isolated neutral He–Ca atom pair, lowest-energy state found, with respect to the isolated atoms | scalar-relativistic PBE0 (remark: not checked against measurements) | interatomic potential energy U(r) at r = 0.05 Å: 8186.7 eV | interatomic potential energy U(r) at r = 0.07 Å: 5228.1 eV | interatomic potential energy U(r) at r = 0.1 Å: 3120.2 eV | interatomic potential energy U(r) at r = 0.125 Å: 2209.3 eV | interatomic potential energy U(r) at r = 0.15 Å: 1648.7 eV | interatomic potential energy U(r) at r = 0.2 Å: 1018.6 eV
TiSi2 (Fddd, no. 70), stoichiometric, a < b < c | r²SCAN + transition-state theory with r²SCAN vibrations (remark: this method missed its lab check on diffusion in compounds; leaves out a mechanism that could be faster; a lower path may exist) | Arrhenius activation energy of the b-axis net-transport diffusion coefficient (not the tracer one) of Si at 300 °C: 2.75 eV | lg D of Si parallel to b at 100 °C, mass-transport diffusivity rather than tracer diffusivity, D in cm² s⁻¹: -37.6 | lg D of Si parallel to b at 300 °C, mass-transport diffusivity rather than tracer diffusivity, D in cm² s⁻¹: -24.6 | lg D of Si parallel to b at 400 °C, mass-transport diffusivity rather than tracer diffusivity, D in cm² s⁻¹: -21.0 | D0 of Si for net transport (not tracer), ∥ b: 0.4 cm²/s | b-axis diffusion activation volume of Si for net transport, not tracer diffusion: 0.52 atomic volumes
amorphous InGaZnO4 of low density (5.53 g/cm³), O atom (neighbours Ga at 1.87 Å (which has 4 O), Ga at 2.04 Å (4 O), In at 2.16 Å (4 O); 1.81 Å from the defect) at an O vacancy (charge +2; the missing O was bonded to 3 In and 1 Ga; nearest metals Ga at 2.1 Å, In at 2.3 Å, In at 2.6 Å, In at 2.6 Å and Ga at 3.3 Å), 1 eV broadening, energy scale calibrated to ZnO's measured peak | r²SCAN with a full core hole (remark: not checked against measurements; a learned potential made the glass; includes a lasting rearrangement of the glass) | O K-edge absorption cross section at the 1st of 3 peaks: 1.50 Mb | O K-edge XANES peak height (absolute cross section, 2nd of 3 peaks): 0.80 Mb | O K-edge absorption cross section at the 3rd of 3 peaks: 0.45 Mb
PdBaSi3 (I4mm, no. 107), after r2SCAN structural relaxation | LAK | ρλ along the a axis at constant λ: 13.0 ×10⁻¹⁶ Ω m² | ρλ along the c axis at constant λ: 24.7 ×10⁻¹⁶ Ω m² | ratio λ/⟨σ⟩ of mean free path to direction-averaged conductivity (constant λ): 15.4 ×10⁻¹⁶ Ω m²
an extra Na atom in hydrogenated amorphous carbon (a-C:H) with 36% H, charge 0, mean over cells | r2SCAN (remark: not checked against measurements; the glass is a bond-switching model; charge or spin leaves the guest in some cells) | migration energy barrier to a distance of 10 Å, referenced to the lowest site: 1.12 eV
ordinary-density a-SiO2 constructed with a bond-switching algorithm, one H2 molecule | transition-state theory on PBE0-D3(BJ) on r²SCAN+rVV10 geometries (remark: the same calculation in r2SCAN+rVV10 missed its lab check on average over such films; the glass is a bond-switching model; uncertain by an order of magnitude or more; this model of silica is too open, and so too permeable; in some cells what the saddle joins is unconfirmed) | median log10 gas permeability over 5 cells (mol·m⁻¹·s⁻¹·Pa⁻¹, dilute limit, 25 °C): -16.5 | median log10 gas permeability over 5 cells (mol·m⁻¹·s⁻¹·Pa⁻¹, dilute limit, 200 °C): -15.2 | median log10 gas permeability over 5 cells (mol·m⁻¹·s⁻¹·Pa⁻¹, dilute limit, 400 °C): -14.5 | median log10 gas permeability over 5 cells (mol·m⁻¹·s⁻¹·Pa⁻¹, dilute limit, 900 °C): -13.7
gas-phase dissociative electron attachment e⁻ + PhCN → Ph⁻ + CN, parent molecule: benzonitrile | CCSD(T)//ωB97X-D3(BJ) (remark: not checked against measurements) | thermochemical threshold Eth(0 K): 4.62 eV
isolated neutral Ni–Tl atom pair, lowest-energy state found, with respect to the isolated atoms | scalar-relativistic CCSD(T) (remark: not checked against measurements; lacks spin-orbit coupling, which matters here) | interatomic potential energy U(r) at r = 1.8 Å: 3.705 eV | interatomic potential energy U(r) at r = 2 Å: 0.329 eV | interatomic potential energy U(r) at r = 2.2 Å: -1.218 eV
the reaction WO(C2H5)Cl3* → WOCl3* + C2H5* on W(110) | r²SCAN+rVV10//rev-vdW-DF2 (remark: this method puts whole depositions too far uphill) | reaction energy for separately adsorbed reactants and products: -1.06 eV
amorphous phase of In-Ga-Zn-O with 2:1:1 cation stoichiometry, O atom (neighbours Zn at 1.97 Å (which has 4 O), In at 2.13 Å (5 O), In at 2.19 Å (5 O), In at 2.22 Å (5 O)), pristine structure from quench run 1, 1 eV line broadening, absolute energy scale set by the measured peak of ZnO | r²SCAN with a full core hole (remark: not checked against measurements; a learned potential made the glass) | O K-edge absorption cross section at the 1st of 2 peaks: 1.16 Mb | O K-edge XANES peak height (absolute cross section, 2nd of 2 peaks): 0.99 Mb
amorphous In2O3, In atom (bonded to 5 O at 2.07 to 2.19 Å), defect-free, quenched sample 2 | r2SCAN (remark: such values missed their lab check, which had only other elements; a learned potential made the glass) | ¹¹⁵In quadrupolar coupling constant C_Q: 176 MHz | quadrupolar asymmetry: 0.05
N on O's site near the interface of amorphous Al2O3 on amorphous InGaZnO4, 6.5 Å into the amorphous InGaZnO4 from interface 1 | r2SCAN (remark: one site in one model; the glass itself may hold the carrier; includes a wider rearrangement of the stack; the same calculation in HSE06 missed its lab check) | +3/+2 CTL referenced to the VBM of amorphous InGaZnO4: 1.23 eV | +2/-1 CTL referenced to the VBM of amorphous InGaZnO4: 1.39 eV